AlAsIn4N2Sb2 in Cm by GGA-PBEsol (remark: doubtful: the cell and its end members may not have kept one structure) → ΔH_mix relative to In4AlAs3Sb2 (Cm) and In4AlN3Sb2 (Cm) 65.94 meV/atom
AlAs2In4NSb2 in Cm by HSE (remark: doubtful: it includes the strain energy of another functional's geometry) → ΔH_mix relative to In4AlAs3Sb2 (Cm) and In4AlN3Sb2 (Cm) 88.53 meV/atom